3-atom Pd cluster on θ-TaN(0001) terminated by one monolayer of NH in the next N positions, lowest flat-lying form; DFT-PBEsol (remark: an idealized termination; the flat form isn't level); shortest Pd-Pd distance in the cluster 2.57 angstrom; nearest-neighbour distance to surface H 1.92 angstrom; overall charge state of the cluster from Bader charge analysis -0.04 e; cluster net spin magnetic moment from Hirshfeld analysis 0.0 Bohr magnetons; adhesion energy relative to the free cluster frozen in its supported geometry (positive = bound) 2.83 eV
4-atom Pd cluster on the bare RuO2(110) surface, lowest flat-lying form; DFT-PBEsol (remark: the slab's magnetism may be an artefact); shortest Pd-Pd distance in the cluster 2.51 angstrom; nearest-neighbour distance to surface O 2.06 angstrom; overall charge state of the cluster from Bader charge analysis 0.88 e; cluster net spin magnetic moment from Hirshfeld analysis 0.0 Bohr magnetons; adhesion energy relative to the free cluster frozen in its supported geometry (positive = bound) 6.48 eV